DFT results

When Ti(N(CH3)2)Cp adsorbed on Si/Ti-terminated C54-TiSi2(131) (axes a < b < c) is calculated with rev-vdW-DF2, the shortest bond from adsorbate Ti to surface Si is 2.57 Å, the shortest bond from adsorbate Ti to surface Ti is 2.94 Å, the shortest bond from adsorbate N to surface Ti is 2.10 Å, the shortest bond from adsorbate C to surface Ti is 2.54 Å, the Ti-N bond length within the adsorbate is 2.16 Å and the C-N bond length within the adsorbate is 1.48 Å. When Ti(cyclo[CCHCHCHCH])(N(CH3)2)3 adsorbed on Si-terminated TiSi(210) (axes b < c < a) is calculated with rev-vdW-DF2, the shortest bond from adsorbate Ti to surface Si is 2.62 Å, the shortest bond from adsorbate Ti to surface Ti is 3.15 Å, the shortest bond from adsorbate N to surface Ti is 2.20 Å, the shortest bond from adsorbate C to surface Si is 2.01 Å, the shortest bond from adsorbate C to surface Ti is 2.30 Å and the longest Ti-N bond length within the adsorbate is 2.05 Å. We ran rev-vdW-DF2 on TiBr4 adsorbed on bare NiSi(010), in the setting Pnma, whose b is the shortest axis (coverage 0.89 per nm², intact) (remark: may include a relaxation of the slab itself; the thin slab distorts; the surface is metastable, as it has a lower form; at best metastable, as a reacted form is lower in r2SCAN+rVV10) and found that its shortest bond from adsorbate Ti to surface Si is 2.58 Å.